Calculated properties

Calculations on Si at the Σ9 (114)[1-10] symmetric tilt grain boundary in bcc W (substituting for W, 4.69 solute atoms per nm²) with DFT-r2SCAN yield a shortest Si-W contact of 2.53 angstrom, a Bader-analysis charge state of the silicon solute (negative = electrons gained) of -0.55 e and an extra boundary-normal displacement of the grains compared with the clean boundary (positive = expansion) of -0.33 angstrom.